Calculated properties

cubic zinc selenide (+3.6% shear deformation between [110] and [001]) was studied in DD-r2SCANH, where its calculated bandgap equals 2.5 eV. In experiments on unstrained ZnSe (sphalerite, F-43m), the band gap is 2.58 eV (at Γ).
SrAu3Ga2 (space group P6/mmm, #191) was studied in HSE06 hybrid DFT, where its formation energy per atom equals -0.5 eV per atom.
LuInS3 (space group Cmc21, #36) was studied in HSE06+D3(BJ) (remark: doubtful: it includes the strain energy of another functional's geometry), where its formation energy per atom equals -1.6 eV per atom.
MgCdZn2O4 (space group R3m) (+1% uniaxial strain along [0001]) was studied in DFT (PBEsol), where its calculated bandgap equals 0.4 eV.